DFT results

Within PET-OMat-S (machine-learned potential), hexagonal NbV4C3 [P63/mmc] (at 5 GPa) is found to have a cell volume per atom of 10.7 Å^3/atom. tetragonal ordered BaHf0.5Zr0.5O3 [P4/mmm] (at 12 GPa) was studied in LDA, where its calculated lowest direct bandgap equals 3.405 eV. Heusler Co2VSi (cell parameters taken from Co2FeSi) was studied in PBE, where its average DOS within approximately ±0.2 eV of the Fermi level equals 0.910 states/eV per atom, its ⟨vF⟩ equals 1.984 10⁵ m/s, its spin polarization P close to the Fermi level equals 45.99 % and its highest spin moment of any atom equals 1.034 μB. Within r2SCAN+rVV10, alpha-TiNBr [Pmmn] (+1.5% biaxial strain parallel to (001)) (remark: doubtful) is found to have a hole eff. mass (directional harmonic avg.) of 0.332 m_0. A two-dimensional crystal of CdH2O2 was studied in PBEsol, where its calculated lowest direct bandgap equals 2.215 eV. tetragonal Sr2TiMnO6 [P4/mmm] (uniaxial strain ∥ [110]: +2.4%) was studied in PBE (remark: not the ground state), where its highest spin moment of any atom equals 2.579 μB. Within HSE06@PBE, orthorhombic CaCl2 [Pnnm] (+1.2% biaxial strain parallel to (010)) (remark: doubtful: the cell may not be fully relaxed) is found to have a calculated E_gap of 6.83 eV. As measured, unstrained CaCl2 (Pnnm) has a band gap of 10.5 eV (single crystal, XPS and quantum yield). Within PBE, monoclinic MgZn4CdO6 [C2] (remark: doubtful: it includes the strain energy of another functional's geometry) is found to have a formation energy from the elements of -1.52 eV atom⁻¹. Within SevenNet-0 (machine-learned potential), trigonal ScInAl2O6 [P-3m1] is found to have a Hill-averaged shear modulus GH of 85.24 GPa, an E_Hill of 221.9 GPa, an elastic constant C11 of 278.8 GPa, an elastic constant C12 of 142.3 GPa, an elastic constant C13 of 135.9 GPa and an elastic constant C33 of 293.0 GPa. Within PBE, monoclinic ordered Ge0.5Si0.5O2 [P2] (cell parameters taken from TiSiO4) is found to have a calculated lowest direct bandgap of 3.178 eV. rhombohedral MgCdZn4S6 [R3m] (-0.5% biaxial strain parallel to (11-20)) was studied in LDA, where its electron band mass equals 0.18 m_0. ilmenite (TiFeO3) (+1.2% biaxial strain parallel to (0001)) was studied in LDA, where its net magnetic moment μ equals 0.80 μB/atom.